First-principles data

rev-vdW-DF2 run on PbCdTe2 (space group Cm) finished: mean distance from the Te site to its 5 nearest neighbours = 3.132 Å
PBEsol run on Mn2SiTeO7 (space group Cm) finished: mean distance from the Te site to its 5 nearest neighbours = 2.122 Å